Simulation summary

1. the reaction Ti(CH3NCH2)(N(CH3)2)Cl2* → Ti(N(CH3)2)Cl2* + CH3NCH2* on Si-terminated C49-TiSi2(021) (axes a < c < b): r2SCAN+rVV10//rev-vdW-DF2 (remark: the same calculation in rev-vdW-DF2 missed its lab check) activation energy (Ea) relative to the adsorbed reactant state 0.77 eV
2. amorphous SiBCN network in which 8% of the atoms are hydrogen (simulation cell Si28B24N54C8H10), reaction B-N + HBr → B-Br + H-N of one molecule with one B-N bond, for one typical 1.44 Å bond joining the target B (neighbors: 2 N, 1 C) to the leaving N (neighbors: 1 H, 2 B, angles to this bond 104° and 114°): r2SCAN+rVV10 (remark: this method missed its lab check on reaction energies; the glass is a bond-switching model; this glass's gap and easiest reactions may be those of defects; the molecule splits at another bond first) E(product) − E(empty glass) − E(free molecule) -0.69 eV
3. diamond (C), substitutional Ni dopant, charge q = -2, electron spin 1, symmetry ≈ C_3v: DD-PBE0 on HSE06 geometries total carbon spin population 0.88 electrons, total nickel spin population 1.12 electrons
4. one adsorbed Y atom on an Mo(110) substrate: r2SCAN+rVV10 shortest interatomic distance to Mo at the equilibrium adsorption site (lowest in energy) 2.84 Å, adsorption height at the most stable site, measured from the clean surface's topmost atom 2.33 Å, QTAIM (Bader) charge at the minimum-energy site 1.22 e, size of the adatom's Hirshfeld spin moment at its lowest-energy binding site 0.00 μ_B
5. SiO2, recoiling Si atom, α-quartz structure, bonded to 4 O, 180-atom cell at 0 K, kicked about 3° off [10-10], 50° from pointing at a bonded neighbour, on a line that passes 1.0 Å from the O atom 4.0 Å ahead: r2SCAN molecular dynamics (remark: this method missed its lab check in oxides) Ed (any lasting lattice damage) 34.2 eV
6. α-Al2O3 (R-3c), C on Al's site next to Zr on Al's site, charge -1, spin 1/2, about C1 symmetry, nucleus: O with 1 C at 1.28 Å and 3 Al at 1.90 to 2.23 Å, 1.28 Å from the atom with the most spin: HSE06 (remark: this charge is never the stable one) isotropic hyperfine interaction with the oxygen-17 nucleus -9.51 MHz, ¹⁷O dipolar hyperfine coupling T (A∥ = a_iso + 2T) -15.7 MHz, N↑ − N↓ in the atom's Voronoi cell 0.082 electrons, net s-electron spin within the atom's projector augmented-wave sphere 0.001 electrons, site-projected net spin of p character (PAW sphere) 0.047 electrons
7. free-standing (111) slab of polar orthorhombic (Pca21) ZrO2 with 6 cation layers, polar along c, 1×2 in-plane supercell, 2 ion pairs adsorbed (OH⁻ on the positive side, H⁺ on the negative side), 2 substitutional aluminum on zirconium sites and 1 oxygen vacancy per 92 Å² supercell, dopants in the cation plane nearest the negative polar surface: LDA on r2SCAN+rVV10 geometries (remark: not checked against measurements; includes a lasting rearrangement of the host) solution energy relative to corundum and monoclinic ZrO2 0.612 eV per Al
8. anatase TiO2 (No. 141), substitutional Sn on the Ti site, total magnetic moment 1 μB for q = +1 and 0 μB for q = 0: r2SCAN (remark: one charge would lose its carrier to a band; such energies were too low in their lab check) photon energy of vertical emission on electron capture at charge +1, if radiative 1.59 eV
9. HfO2 (No. 29), substitutional Si on the Hf site next to an O self-interstitial, charge -1, spin 1/2, about C1 symmetry, nucleus: O with 3 Hf at 2.03 to 2.14 Å, 4.55 Å from the atom with the most spin: r2SCAN on HSE06 geometries (remark: this charge is never the stable one; the electron may be partly the host's own) eQV_zz/h at the ¹⁷O nucleus 1.64 MHz, N↑ − N↓ in the atom's Voronoi cell 0.020 electrons
10. amorphous InGaZnO_x (In/Ga/Zn molar ratio 3/1/1), O atom (bonded to 3 In and 1 Zn; 3.39 Å from the defect) at interstitial H (charge -1; as H on metal; nearest metals Zn at 1.6 Å, In at 2.0 Å, In at 2.7 Å, Ga at 3.1 Å and In at 3.4 Å): HSE06 on r2SCAN geometries (remark: such values missed their lab check; a learned potential made the glass; usually not the lowest form at this charge; the sign means little, as η is near 1) nuclear quadrupole coupling constant C_Q of ¹⁷O 1.54 MHz
11. reaction TiO(CH3CH(CH3)O)3* → Ti(CH3CH(CH3)O)3* + O* on N/Ti-terminated TiN(100): harmonic transition-state theory on rev-vdW-DF2 (remark: this method missed its lab check on barriers) log10 k_fwd (s⁻¹) at 200 °C -12.5, log10 k_fwd (s⁻¹) at 300 °C -7.8, log10 k_fwd (s⁻¹) at 400 °C -4.6
12. a-In-Ga-O (cation ratio In:Ga = 1:2), Ga atom (bonded to 4 O at 1.80 to 1.90 Å) (the 5th highest in coupling of 5 such), defect-free, melt-quenched sample 6: r2SCAN with semicore states (remark: such values missed their lab check; a learned potential made the glass) ⁷¹Ga quadrupole coupling C_Q (eQV_zz/h) -22.6 MHz
13. hexagonal SiC (4H, P6₃mc) with 1.3×10²¹ O atoms/cm³ occupying 2.78% of the Si positions, supercell with periodic neutral dopants, hexagonal site, 4 nearest-neighbour C, lattice vectors of the undoped host (r2SCAN), site symmetry m, scalar-relativistic (no SOC): LAK on r2SCAN geometries (remark: not checked against measurements; another form is close in energy, and other methods may prefer it) theoretical E − E_VBM of the second-lowest majority-spin impurity band in the gap, band average 0.55 eV, theoretical second-lowest majority-spin in-gap impurity band bottom above the VBM 0.36 eV, theoretical E_top − E_VBM of the second-lowest majority-spin impurity band in the gap 0.82 eV, occupation of the second-lowest majority-spin in-gap impurity band 100 %, second-lowest majority-spin in-gap impurity-band weight on O 21 %, contribution of the neighbors of O to the second-lowest majority-spin impurity band in the gap 46 %
14. a-Ga-Zn-O (cation ratio Ga:Zn = 1:1), Zn atom (bonded to 4 O; 3.72 Å from the defect) at an O vacancy holding one H (charge +1; as H on metal; the missing O was bonded to 2 Ga and 1 Zn; nearest metals Ga at 1.5 Å, Ga at 2.1 Å, Zn at 2.3 Å, Ga at 3.3 Å and Ga at 3.4 Å): LAK on r2SCAN geometries (remark: such values missed their lab check; a learned potential made the glass) ⁶⁷Zn quadrupole coupling C_Q (eQV_zz/h) 16.3 MHz
15. the reaction CF4* → CF3* + F* on Rh(100): optB88-vdW//rev-vdW-DF2 (remark: not checked against measurements) ΔEr (each adsorbed species calculated separately) -0.52 eV
16. C on Si's site with added H near the interface of SiO2 on 4H-SiC(11-20), 2.3 Å into the 4H-SiC from interface 1: r2SCAN (remark: one site in one model; its depth differs with its charge; not checked against measurements) dissociation energy for release of a free H atom, defect charge q = +1 in both initial and final states 3.53 eV, Eb(H) (free-atom reference, EF = EV of 4H-SiC, positive if bound) 3.02 eV